Computed values

Bi2Se3O10 in C2/c, Cd substituting for Bi, 1 in 4
functional: PBEsol
substitution energy E<sub>sub</sub>: 2.12 eV

Cd2 Pb2 S3 Se1 in R-3m, Te atom occupying a Se lattice site (Te<sub>Se</sub>), substituted fraction x = 1/4
functional: r2SCAN
substitution energy E<sub>sub</sub>: 0.73 eV

Mo1 Ni5 in Cmmm, Pt atom occupying a Ni lattice site (Pt<sub>Ni</sub>) (site 3 of 3), substituted fraction x = 1/30
functional: PET-OMat-S (machine-learned potential)
substitution energy E<sub>sub</sub>: -0.39 eV

Bi1 La5 Rh2 in Fmmm, Pb atom occupying a Bi lattice site (Pb<sub>Bi</sub>), substituted fraction x = 1/4
functional: r²SCAN+rVV10
substitution energy E<sub>sub</sub>: 0.59 eV

ordered Zr<sub>0.25</sub>Ti<sub>0.75</sub>N in I4/mmm, C atom occupying a N lattice site (C<sub>N</sub>) (next to 4 Ti and 2 Zr), substituted fraction x = 1/16
functional: MACE-MPA-0 (machine-learned potential)
substitution energy E<sub>sub</sub>: 1.42 eV

Ca2 Co3 O8 in C2/m, N atom occupying an O lattice site (N<sub>O</sub>) (site 1 of 3), substituted fraction x = 1/16
functional: r2SCAN
substitution energy E<sub>sub</sub>: 3.68 eV

Ni7 Ti1 in Fm-3m, Hf atom occupying a Ti lattice site (Hf<sub>Ti</sub>), substituted fraction x = 1/4
functional: r²SCAN+rVV10
remark: doubtful: it includes the strain energy of another functional's geometry
substitution energy E<sub>sub</sub>: 0.22 eV

TaSn4S6Se4 in P3m1, N substituting for S (site 6 of 6), 1 in 18
functional: rVV10
substitution energy E<sub>sub</sub>: 2.73 eV

La3Co2Ge4 in C2/m, Si substituting for Ge (3-fold site), 1 in 12
functional: PET-OMat-S (machine-learned potential)
substitution energy E<sub>sub</sub>: -0.10 eV

FeSi in Pm-3m, Ta substituting for Fe, 1 in 16
functional: HSE06
substitution energy E<sub>sub</sub>: 2.98 eV

Co1 Cu1 Ni1 Si1 in F-43m, Ir atom occupying a Co lattice site (Ir<sub>Co</sub>), substituted fraction x = 1/8
functional: r2SCAN
remark: doubtful
substitution energy E<sub>sub</sub>: -0.33 eV

6H-BaFeO3 in P63/mmc, Mn substituting for Fe (site 2 of 2), 1 in 6
functional: PBEsol
substitution energy E<sub>sub</sub>: -1.06 eV

InSbSe3, Hg substituting for In in a sheet, 1 in 4
functional: r2SCAN
substitution energy E<sub>sub</sub>: 1.48 eV

CrN in I4/mmm, Mn substituting for Cr, 1 in 16
functional: HSE06
remark: doubtful: it includes the strain energy of another functional's geometry
substitution energy E<sub>sub</sub>: 1.45 eV

Hg2 Mg2 S5 Zn1 in Cm, Te atom occupying a S lattice site (Te<sub>S</sub>) (next to 2 Hg, 1 Mg and 1 Zn), substituted fraction x = 1/15
functional: vdW-DF3-opt1
remark: doubtful: it includes the strain energy of another functional's geometry
substitution energy E<sub>sub</sub>: 1.01 eV

K2LiGaAs2 in Cmce, Pb substituting for Ga, 1 in 4
functional: PBEsol+D3
remark: doubtful: it includes the strain energy of another functional's geometry
substitution energy E<sub>sub</sub>: 1.55 eV

Ir1 Rh6 Sc1 in Fm-3m, Lu atom occupying a Sc lattice site (Lu<sub>Sc</sub>), substituted fraction x = 1/4
functional: optB88-vdW
remark: doubtful: it includes the strain energy of another functional's geometry
substitution energy E<sub>sub</sub>: 0.45 eV

Ga2Te5 in I4/m, Pb substituting for Ga, 1 in 16
functional: r²SCAN+rVV10
substitution energy E<sub>sub</sub>: 1.07 eV

Cu4 La1 Pd8 in C2/m, Cd atom occupying a Pd lattice site (Cd<sub>Pd</sub>) (12-fold site), substituted fraction x = 1/16
functional: HSE06
substitution energy E<sub>sub</sub>: -0.41 eV

CdGeO3 perovskite in Pnma, Si substituting for Ge, 1 in 8
functional: HSE06
substitution energy E<sub>sub</sub>: -2.60 eV

Cu5 Sc1 in F-43m, Ta atom occupying a Sc lattice site (Ta<sub>Sc</sub>), substituted fraction x = 1/4
functional: PET-OMat-S (machine-learned potential)
substitution energy E<sub>sub</sub>: 1.45 eV

Ag2 Cl3 Na1 in I4/mmm, I atom occupying a Cl lattice site (I<sub>Cl</sub>) (next to 5 Ag and 1 Na), substituted fraction x = 1/15
functional: MS-PBEl
substitution energy E<sub>sub</sub>: 0.41 eV

TiHfCN in P4mm, B substituting for C (site 1 of 3), 1 in 12
functional: PBEsol
substitution energy E<sub>sub</sub>: 1.16 eV

Lu2 O5 Si1 in P2<sub>1</sub>/c, Ga atom occupying a Si lattice site (Ga<sub>Si</sub>), substituted fraction x = 1/4
functional: PBEsol
substitution energy E<sub>sub</sub>: 5.42 eV